Simulation summary

1. hexagonal Pd3Ca2Sb (No. 194), (10-10) surface, film thickness 9.7 Å: PET-OMat-S (machine-learned potential) surface energy 0.85 J/m2
2. monoclinic SnPbO3 (No. 15), neutral lead antisite on the tin site (site 1 of 2), 40-atom cell, chemical potentials of the pure elements: DFT (LDA) (remark: doubtful: it includes the strain energy of another functional's geometry) formation energy 2.66 eV
3. monoclinic HfBi2FeO6 (No. 14), (010) surface, film thickness 6.0 Å: AM05 ionization potential 3.56 eV
4. Na2TaVSe4 (P-6m2), (11-20) surface, 8.6 Å film: r2SCAN+D3(BJ)-ATM largest spin moment on one atom 2.134 μB